DFT (r2SCAN) gives a (1 0 1) slab of tetragonal Sc₅Ru₄Au in P4/mmm (9.4 Å film) a ⟨dNN⟩ of 2.645 Å, an extent of the slab's atomic coordinates along the surface normal of 8.797 Å and a smallest interatomic separation of 2.518 Å. hybrid DFT (HSE06) predicts that YSc3Pt4Ag4 in Cm has an atomic volume of 18.7 Å³/atom. optB88-vdW gives a (10-10) thin film of TiPdIn (about 8 Å thick, with Zn for the outermost In) a computed band gap Eg of 0.00 eV. SCAN+rVV10 predicts that CaIr2GaSi in P4/nmm has a N(E) within ~0.2 eV of EF of 0.302 states/eV per atom. DFT (PBEsol) gives a neutral W vacancy in W4Mo in I4/m (25-atom cell) a N(E) within ~0.4 eV of EF of 0.530 states/eV per atom. DFT (r2SCAN) predicts that LaFePtB2 in F222 has a computed band gap Eg of 0.00 eV. hybrid DFT (HSE06) gives a (010) film of ReFeP (about 8 Å thick, with Co for the outermost Fe) a workfunction of 4.97 eV. hybrid DFT (HSE06) gives monoclinic K₂HOCl in P2₁/m a ΔEf of -1.64 eV per atom. DFT (r2SCAN) predicts that the (110) surface of Pt3AuZn2 in P4/mmm (6.0 Å film) has a γ_surf of 1.63 J/m2. DFT (PBEsol) gives Al_Pt (site 3 of 3) in tetragonal Pt₅Au in P4/mmm (1 in 20) a N(E) within ~0.4 eV of EF of 1.145 states/eV per atom. MS2 predicts that Ag_Mg in antifluorite Mg₂Ge in Fm-3m (1 in 16) (remark: doubtful: the cell isn't fully relaxed) has a cell spin magnetic moment of 0.471 Bohr magnetons and a largest on-site spin moment of 0.038 Bohr magnetons. DFT (r2SCAN) gives a (0 1 0) slab of monoclinic AgMnO₄ in P2₁/c (12.5 Å film) a γ_surf of 0.28 J/m2. DFT (PBEsol) predicts that tetragonal VHfTaO₆ in P4₂nm has an atomic volume of 11.4 Å³/atom. SCAN+rVV10 gives neutral v_Mg in tetragonal MgZnO₂ in I-42d (under +0.75% of biaxial strain in the (001) plane, 32-atom cell, from the pure elements) (remark: doubtful: it includes the strain energy of another functional's geometry) a formation enthalpy of 8.64 eV. hybrid DFT (HSE06) gives the (10-10) surface of ScGaAl2O6 in P-3m1 (8.2 Å film) an electron affinity of 3.15 eV. hybrid DFT (HSE06) predicts that monoclinic SiSn in C2 has a computed maximum bandgap in the neighbourhood of the Fermi energy of 0.689 eV and a computed E_LUMO − E_HOMO of 0.689 eV. r2SCAN+rVV10 gives neutral Liᵢ in trigonal LiBa₃Ru₂O₉ in P-3m1 (30-atom cell, from the pure elements) a formation enthalpy of -1.36 eV. SOGGA gives a sheet of ScBiTe3 in R3m (1 layer) (remark: doubtful: it includes the strain energy of another functional's geometry) a ΔEf of -0.63 eV per atom. hybrid DFT (HSE06) gives C_N (site 5 of 6) in monoclinic TaMo₇N₈ in Cm (1 in 16) (remark: doubtful: the cell isn't fully relaxed) a N(E) within ~0.4 eV of EF of 0.284 states/eV per atom. TASK gives cubic BaSrSnTiO₆ in F-43m (remark: doubtful) an average electron effective mass of 3.53 m0. r2SCAN+SOC predicts that Pb_Sb in half-Heusler TiNiSb (1 in 8) has a N(E) within ~0.4 eV of EF of 1.092 states/eV per atom. optPBE-vdW predicts that monoclinic MgCd₂Hg₂O₅ in C2/m has an atomic volume of 13.7 Å³/atom. hybrid DFT (HSE06) predicts that cubic MgRh₂Al in Fm-3m has an atomic volume of 13.7 Å³/atom. DFT (r2SCAN) predicts that a (11-20) slab of trigonal SrCoSeO₆ in P312 (7.3 Å film) has a VBM depth below vacuum of 6.80 eV.